Compound	Space group	Method	Result
K3CeSc3Se8	R-3m, no. 166	r2SCAN+rVV10	nearest-neighbour bond length d(Sc–Se) 2.72 Å; nearest-neighbour bond length d(Ce–Se) 2.84 Å; nearest-neighbour bond length d(K–Se) 3.26 Å
IrInGe	P4/nmm, no. 129	DFT (r2SCAN)	nearest-neighbour bond length d(Ir–Ge) 2.50 Å; nearest-neighbour bond length d(Ir–In) 2.82 Å